DFT results

| formula | symmetry | case | method | remark | formation energy E_f [eV] |
|---|---|---|---|---|---|
| HfZrO4 | Pmn21 | neutral Zr-on-Hf antisite, 24-atom cell, from the pure elements | DFT-PBE | doubtful: it includes the strain energy of another functional's geometry | 0.37 |
| cubic VNiSi | F-43m, no. 216 | neutral nickel vacancy, pure-element reservoirs, 24-atom supercell | MACE-MPA-0 (machine-learned potential) | - | 0.88 |
| CsCl-type MgPd | Pm-3m | neutral Pd vacancy, 32-atom cell, Mg-rich | MACE-MPA-0 (machine-learned potential) | - | 0.10 |
| tetragonal SrCu2Ge2 | I4/mmm, no. 139 | neutral germanium vacancy, pure-element reservoirs, 25-atom supercell | PET-OMAD-S (machine-learned potential) | - | 2.00 |
| rhombohedral CdZnSe2 | R3m, no. 160 | neutral selenium vacancy (next to 1 Cd and 3 Zn), 28-atom supercell under +2% (0001) biaxial strain ({111} of the parent cubic lattice), pure-element chemical potentials | PBE+D3 | doubtful: it includes the strain energy of another functional's geometry | 3.08 |
| hexagonal ZrNb3B8 | P6/mmm, no. 191 | neutral boron self-interstitial, pure-element reservoirs, 24-atom supercell | DFT-PBE | - | 6.05 |
| WTiO4 | Pnc2 | neutral Ti-on-W antisite, 24-atom cell, from the pure elements | DFT-r2SCAN | doubtful: it includes the strain energy of another functional's geometry | -4.63 |
| trigonal BaCd2Sb2 | P-3m1, no. 164 | neutral cadmium self-interstitial, pure-element reservoirs, 30-atom supercell | DFT-PBEsol | - | 0.97 |
| NiSi2 | Fm-3m | neutral Si-on-Ni antisite, 24-atom cell, Si-rich | optB88-vdW | doubtful: it includes the strain energy of another functional's geometry | 2.95 |
| orthorhombic WTiIr2O8 | Immm, no. 71 | neutral hydrogen interstitial, pure-element reservoirs, 24-atom supercell | DFT-PBE | doubtful: it includes the strain energy of another functional's geometry | 0.23 |
| fluorite CdF2 | - | neutral fluorine vacancy, 24-atom supercell, Cd-rich conditions | PBE+D3 | doubtful | 0.68 |
| cubic Na2Te | Fm-3m, no. 225 | neutral tellurium self-interstitial, 24-atom supercell, Te-rich conditions | DFT-r2SCAN | doubtful: it includes the strain energy of another functional's geometry | 1.29 |
| tetragonal SnPbSeTe | P4/nmm, no. 129 | neutral tin vacancy, pure-element reservoirs, 32-atom supercell | rev-vdW-DF2 | - | 1.08 |
| trigonal Sn3SeTe2 | P-3m1, no. 164 | neutral tellurium self-interstitial, pure-element reservoirs, 24-atom supercell | DFT-r2SCAN | doubtful: it includes the strain energy of another functional's geometry | 3.26 |
| trigonal Ge2As2Te5 | P-3m1, no. 164 | neutral fluorine interstitial, pure-element reservoirs, 36-atom supercell | PET-MAD-S 1.6 (machine-learned potential) | doubtful: it includes the strain energy of another functional's geometry | -1.79 |
| orthorhombic TaNbAsP | Imm2, no. 44 | neutral arsenic-on-phosphorus antisite defect, pure-element reservoirs, 36-atom supercell | DFT-PBEsol | - | 0.79 |